DFT results

amorphous SiO2 dried to 1.4 free OH per nm², with strained Si atoms exposed, reaction O-H* + SiHCl3 → O-SiHCl2* + HCl, slab cell with a surface area of 1.45 nm² by r2SCAN+rVV10 (remark: this method missed its lab check on barriers; a higher saddle may lie on the way; one patch of a glass that a learned potential made; the slab has a lower form) => activation barrier (from the adsorbed state) 0.89 eV, transition-state energy (relative to the separated reactants) 0.32 eV